Calculated properties

Within r²SCAN+SOC, BaLaPd2Sb2 (space group P-3m1) (remark: doubtful) is found to have a D(E) averaged from about 0.4 eV below to about 0.4 eV above E_F of 0.402 states/eV per atom. Within DFT-HSE06, FeGa5 (space group I4/mcm) is found to have a D(E) averaged from about 0.4 eV below to about 0.4 eV above E_F of 0.315 states/eV per atom, a spin polarisation near the Fermi level of -35.86 % and a largest local spin magnetic moment μ_spin of 2.705 μ_B. Within HSEsol, Ti4AgC3 (space group P63/mmc) is found to have a D(E) averaged from about 0.4 eV below to about 0.4 eV above E_F of 0.320 states/eV per atom, a Hill-averaged shear modulus G_H of 98.42 GPa, a polycrystalline Young's modulus (Hill) of 251.0 GPa, a single-crystal elastic constant C11 of 416.6 GPa, a single-crystal elastic constant C12 of 114.8 GPa and a single-crystal elastic constant C13 of 74.20 GPa. Hf4FeSi (space group P4/mcc) was studied in GAM, where its D(E) averaged from about 0.4 eV below to about 0.4 eV above E_F equals 1.009 states/eV per atom. Within DFT-r2SCAN, Sc7P3 (space group P63mc) is found to have a D(E) averaged from about 0.4 eV below to about 0.4 eV above E_F of 0.854 states/eV per atom. SrMgRh2Ge2 (space group P4mm) was studied in DFT-HSE06, where its D(E) averaged from about 0.4 eV below to about 0.4 eV above E_F equals 0.305 states/eV per atom. Within rSCAN, ordered Ge0.5Si3.5C (space group Cm) is found to have a D(E) averaged from about 0.4 eV below to about 0.4 eV above E_F of 0.073 states/eV per atom. Within DFT-PBEsol, Li10ZnAgCu2 (space group C2) is found to have a D(E) averaged from about 0.4 eV below to about 0.4 eV above E_F of 0.358 states/eV per atom and an E_mix (ref. Li5AgCu and Li5ZnCu, both Imm2) of -5.428 meV/atom. Within r²SCAN+D3(BJ)-ATM+SOC, the As_Se defect (site 1 of 7) in TaMo3Se7Te (space group P1) (1 in 14) is found to have a D(E) averaged from about 0.4 eV below to about 0.4 eV above E_F of 0.425 states/eV per atom. Within DFT-r2SCAN, Ga substituting for Si (site 3 of 5) in Ge2Si5C (space group P3m1) (20% Ga) is found to have a D(E) averaged from about 0.4 eV below to about 0.4 eV above E_F of 0.147 states/eV per atom. The Ti_V defect in VRu2Si (space group P4/mmm) (1 in 8) was studied in HISS (remark: doubtful), where its D(E) averaged from about 0.4 eV below to about 0.4 eV above E_F equals 0.071 states/eV per atom, its spin polarisation near the Fermi level equals 84.72 % and its M_tot per cell equals 7.04 μ_B. Within MS1, the neutral La_i defect in La12Y3Sc (space group P4/mmm) (32-atom cell) is found to have a D(E) averaged from about 0.4 eV below to about 0.4 eV above E_F of 1.356 states/eV per atom. Cd substituting for Cu (site 3 of 3) in Cu5Si2S7 (space group P1) (1 in 10) was studied in DFT-PBEsol, where its D(E) averaged from about 0.4 eV below to about 0.4 eV above E_F equals 0.347 states/eV per atom. Within DFT-PBEsol, the Zn_Al defect (site 3 of 3) in MnCo3Al2 (space group P-3m1) (1 in 12) is found to have a D(E) averaged from about 0.4 eV below to about 0.4 eV above E_F of 0.668 states/eV per atom, a spin polarisation near the Fermi level of 51.93 %, a M_tot per cell of 23.99 μ_B and a largest local spin magnetic moment μ_spin of 2.665 μ_B. Within DFT-r2SCAN, SrCaRu2O6 (space group Amm2) is found to have a D(E) averaged from about 0.4 eV below to about 0.4 eV above E_F of 0.628 states/eV per atom. Within DFT-PBEsol, the B_C defect in Hf6C (space group P-31m) (1 in 4) is found to have a D(E) averaged from about 0.4 eV below to about 0.4 eV above E_F of 0.887 states/eV per atom. The neutral Ta_Nb defect in ordered Ta0.5Nb0.5Mo3 (space group P4/mmm) (32-atom cell) was studied in rev-vdW-DF2, where its D(E) averaged from about 0.4 eV below to about 0.4 eV above E_F equals 0.531 states/eV per atom. The neutral Sn_P defect in Sr4SnP (space group P4/mmm) (24-atom cell) was studied in DFT-PBEsol, where its D(E) averaged from about 0.4 eV below to about 0.4 eV above E_F equals 0.398 states/eV per atom. Within SOGGA, Ba3Mg6Cu2AgIn3 (space group Fmm2) is found to have a D(E) averaged from about 0.4 eV below to about 0.4 eV above E_F of 0.634 states/eV per atom. The N_O defect in pyrite IrO2 (1 in 16) was studied in DFT-HSE06, where its D(E) averaged from about 0.4 eV below to about 0.4 eV above E_F equals 0.465 states/eV per atom. The neutral As_N defect (next to 1 Al and 3 Ga) in Ga3AlN2As2 (space group Pm) (32-atom cell) was studied in DFT-r2SCAN, where its D(E) averaged from about 0.4 eV below to about 0.4 eV above E_F equals 0.075 states/eV per atom. Within DFT-HSE06, the Zr_Nb defect (site 3 of 3) in Ta7Nb5 (space group Cmmm) (1 in 10) is found to have a D(E) averaged from about 0.4 eV below to about 0.4 eV above E_F of 1.136 states/eV per atom. The neutral Va_Ta defect in Ta3Ru (space group Pm-3n) (32-atom cell) was studied in r²SCAN+SOC, where its D(E) averaged from about 0.4 eV below to about 0.4 eV above E_F equals 0.687 states/eV per atom. The Ge_Si defect in Nb2Cr3Si (space group P63/mmc) (1 in 6) was studied in HISS, where its D(E) averaged from about 0.4 eV below to about 0.4 eV above E_F equals 0.278 states/eV per atom. Within HSE06+D3(BJ), Hf4PtSe6Te4 (space group P3m1) (remark: doubtful: the average over energy may be far from the value at the Fermi level itself, and can even change the other way) is found to have a D(E) averaged from about 0.4 eV below to about 0.4 eV above E_F of 0.083 states/eV per atom. ordered Hf0.5Ti0.5Al (space group P4/mmm) was studied in optB88-vdW, where its D(E) averaged from about 0.4 eV below to about 0.4 eV above E_F equals 0.804 states/eV per atom. Within HSEsol, the Sb_Ge defect in Zr4Co7Ge6 (space group Im-3m) (1 in 12) is found to have a D(E) averaged from about 0.4 eV below to about 0.4 eV above E_F of 0.431 states/eV per atom. The Sr_Ca defect (20-fold site) in Ca3PtNi8 (space group R-3m) (1 in 9) was studied in DFT-r2SCAN, where its D(E) averaged from about 0.4 eV below to about 0.4 eV above E_F equals 0.825 states/eV per atom, its spin polarisation near the Fermi level equals -50.11 %, its M_tot per cell equals 9.263 μ_B and its largest local spin magnetic moment μ_spin equals 0.515 μ_B. Within DFT-PBEsol, the Ti_Hf defect in Hf2Ge (space group I4/mcm) (1 in 16) is found to have a D(E) averaged from about 0.4 eV below to about 0.4 eV above E_F of 0.465 states/eV per atom. The neutral Va_Zr defect (site 2 of 5) in HfZr12Al3 (space group P4/mmm) (32-atom cell) was studied in WC, where its D(E) averaged from about 0.4 eV below to about 0.4 eV above E_F equals 1.106 states/eV per atom. The neutral H_i defect in Mg8AuAl2 (space group Immm) (44-atom cell) was studied in vdW-DF-cx, where its D(E) averaged from about 0.4 eV below to about 0.4 eV above E_F equals 0.337 states/eV per atom. Heusler-type Mn3Si was studied in DFT-r2SCAN (remark: doubtful), where its D(E) averaged from about 0.4 eV below to about 0.4 eV above E_F equals 0.851 states/eV per atom.